- cubic SrTiO3 in Pm-3m, In substituting for Ti, 1 in 8: PBE (remark: doubtful) net magnetic moment of the simulation cell (spin only) 0.295 μB, maximum spin magnetic moment on a single atom 0.025 μB
- calcium molybdate (CaMoO4) in I41/a, tetragonal, substitutional Ta on the Mo site, 10% Ta doping: LDA net magnetic moment of the simulation cell (spin only) 1 μB, maximum spin magnetic moment on a single atom 0.093 μB
- Sr3Ca2O5 in C2/m, neutral O vacancy (next to 1 Ca and 5 Sr), 30-atom cell: RPBE net magnetic moment of the simulation cell (spin only) 0.000 μB, maximum spin magnetic moment on a single atom 0.000 μB
- cotunnite (PbCl2) in Pnma, Sb substituting for Pb, 25% Sb: RPBE (remark: doubtful) net magnetic moment of the simulation cell (spin only) 0.199 μB, maximum spin magnetic moment on a single atom 0.077 μB
- MoSSe in Cm, monoclinic, substitutional vanadium on the Mo site (next to 2 S and 4 Se), 1-in-8 replacement: HSE03 (remark: doubtful) net magnetic moment of the simulation cell (spin only) 0.500 μB, maximum spin magnetic moment on a single atom 0.407 μB
- β-silicon nitride in P63/m, hexagonal, substitutional O on the N site (site 2 of 2), 1-in-16 replacement: LDA (remark: doubtful) net magnetic moment of the simulation cell (spin only) 0.000 μB, maximum spin magnetic moment on a single atom 0.000 μB
- tetragonal SrC2 in I4/mmm, neutral C vacancy, 24-atom cell: PBE net magnetic moment of the simulation cell (spin only) 2 μB
- Na2GeO3 in Cmc21, Sb substituting for Ge, 1 in 6: revPBE+D3(BJ) net magnetic moment of the simulation cell (spin only) 1 μB, maximum spin magnetic moment on a single atom 0.178 μB
- half-Heusler ScNiSb in F-43m, neutral Sc interstitial, 24-atom cell: LDA (remark: doubtful: the moment doesn't fit the electron count, so bands are partly filled on this k-mesh) net magnetic moment of the simulation cell (spin only) 0.721 μB, maximum spin magnetic moment on a single atom 0.092 μB
- SnSSe in C2, monoclinic, substitutional Al on the Sn site (next to 2 S and 4 Se), 1-in-8 replacement: PBEsol (remark: doubtful) net magnetic moment of the simulation cell (spin only) 0.310 μB, maximum spin magnetic moment on a single atom 0.045 μB
- GeSi4C5 in I-4m2, neutral C interstitial, 50-atom cell: PBE (remark: doubtful: the moment doesn't fit the electron count, so bands are partly filled on this k-mesh) net magnetic moment of the simulation cell (spin only) 1.871 μB, maximum spin magnetic moment on a single atom 0.219 μB
- spinel cadmium gallate in Fd-3m, cubic, neutral Cd monovacancy, 28-atom host supercell: PBEsol net magnetic moment of the simulation cell (spin only) 1.999 μB, maximum spin magnetic moment on a single atom 0.376 μB
- In2AlAs3 in I-4m2, neutral As vacancy (next to 4 In), 30-atom cell: revTPSS (remark: doubtful: the moment doesn't fit the electron count, so bands are partly filled on this k-mesh) net magnetic moment of the simulation cell (spin only) 0.745 μB, maximum spin magnetic moment on a single atom 0.043 μB
- InGaAlP3 in P3m1, trigonal, neutral Al self-interstitial, 24-atom host supercell: PBEsol (remark: doubtful) net magnetic moment of the simulation cell (spin only) 0.125 μB, maximum spin magnetic moment on a single atom 0.010 μB
- cobalt aluminate (CoAl2O4) in Fd-3m, cubic, substitutional Ag on the Co site, 1-in-8 replacement: r2SCAN+rVV10 (remark: doubtful: the moment doesn't fit the electron count, so bands are partly filled on this k-mesh) net magnetic moment of the simulation cell (spin only) 2.528 μB, maximum spin magnetic moment on a single atom 2.529 μB
- ordered Ga0.5Al1.5O3 in R3, rhombohedral, substitutional Cd on the Ga site, 1-in-4 replacement: PBE net magnetic moment of the simulation cell (spin only) 1 μB, maximum spin magnetic moment on a single atom 0.103 μB
- Tl3VSe4 in I-43m, cubic, substitutional P on the Se site, 12.5% P doping: PBEsol (remark: doubtful: the moment doesn't fit the electron count, so bands are partly filled on this k-mesh) net magnetic moment of the simulation cell (spin only) 0.845 μB, maximum spin magnetic moment on a single atom 0.136 μB
- InGaAl2N4 in P-42m, Pb substituting for Ga, 1 in 4: r2SCAN net magnetic moment of the simulation cell (spin only) 0.925 μB, maximum spin magnetic moment on a single atom 0.140 μB
- ordered Ga0.5Al0.5Sb in P3m1, trigonal, neutral antisite Sb on the Ga sublattice (site 2 of 3), 36-atom host supercell: PBE+D3(BJ) (remark: doubtful) net magnetic moment of the simulation cell (spin only) 0.209 μB, maximum spin magnetic moment on a single atom 0.049 μB
- pyrochlore-type lanthanum zirconate, substitutional Cl on the O site (next to 4 La), 1-in-28 replacement: revPBE net magnetic moment of the simulation cell (spin only) 1 μB, maximum spin magnetic moment on a single atom 0.198 μB
- lithium aluminate (LiAlO2) in P41212, tetragonal, substitutional N on the O site, 12.5% N doping: PBE+D3 net magnetic moment of the simulation cell (spin only) 1 μB, maximum spin magnetic moment on a single atom 0.914 μB
- WMo3S8 in P-6m2, Re substituting for Mo (site 1 of 2), 11.1% Re: r2SCAN (remark: doubtful) net magnetic moment of the simulation cell (spin only) 0.440 μB, maximum spin magnetic moment on a single atom 0.197 μB
- ordered Sc0.25Al0.75N in Pm-3m, cubic, neutral Al monovacancy, 32-atom host supercell: r2SCAN (remark: doubtful: the moment doesn't fit the electron count, so bands are partly filled on this k-mesh) net magnetic moment of the simulation cell (spin only) 1.354 μB, maximum spin magnetic moment on a single atom 0.125 μB
- Sc5Al3N8 in P-6m2, neutral N vacancy (site 2 of 5), 48-atom cell: PBEsol (remark: doubtful) net magnetic moment of the simulation cell (spin only) 0.243 μB, maximum spin magnetic moment on a single atom 0.022 μB
- K4Li2AsP in Amm2, orthorhombic, neutral Li monovacancy, -3% biaxial strain in the (001) plane of the ordered structure, 32-atom supercell: PBE (remark: doubtful) net magnetic moment of the simulation cell (spin only) 1 μB
- marcasite-type iron diselenide, substitutional I on the Se site, 1-in-16 replacement: PBEsol (remark: doubtful: the moment doesn't fit the electron count, so bands are partly filled on this k-mesh) net magnetic moment of the simulation cell (spin only) 0.869 μB, maximum spin magnetic moment on a single atom 0.145 μB
- zinc selenide (ZnSe) in I-4m2, tetragonal, neutral Zn monovacancy, biaxial ε∥ = -1% on (001), 32 atoms/cell: revPBE+D3(BJ) (remark: doubtful: the moment doesn't fit the electron count, so bands are partly filled on this k-mesh) net magnetic moment of the simulation cell (spin only) 0.738 μB, maximum spin magnetic moment on a single atom 0.117 μB
- YAl3O6 in R3, rhombohedral, neutral Y monovacancy, 40-atom host supercell: optB86b-vdW net magnetic moment of the simulation cell (spin only) 2.993 μB, maximum spin magnetic moment on a single atom 0.396 μB
- SnSiO4 in Cmmm, neutral Sn vacancy, 24-atom cell: LDA (remark: doubtful: the moment doesn't fit the electron count, so bands are partly filled on this k-mesh) net magnetic moment of the simulation cell (spin only) 0.903 μB, maximum spin magnetic moment on a single atom 0.117 μB
- γ-HMnO2 in P21/c, Zn substituting for Mn, 25% Zn: PBE (remark: not the ground state; doubtful: the moment doesn't fit the electron count, so bands are partly filled on this k-mesh) net magnetic moment of the simulation cell (spin only) 9.913 μB, maximum spin magnetic moment on a single atom 3.739 μB
- K2TaNbO6 in Fm-3m, cubic, neutral Nb monovacancy, 40-atom host supercell: PBEsol net magnetic moment of the simulation cell (spin only) 5 μB, maximum spin magnetic moment on a single atom 0.512 μB
- CdZn3O4 in P3m1, neutral Zn vacancy (site 1 of 3), 32-atom cell: PBE (remark: doubtful: the moment doesn't fit the electron count, so bands are partly filled on this k-mesh) net magnetic moment of the simulation cell (spin only) 1.75 μB, maximum spin magnetic moment on a single atom 0.272 μB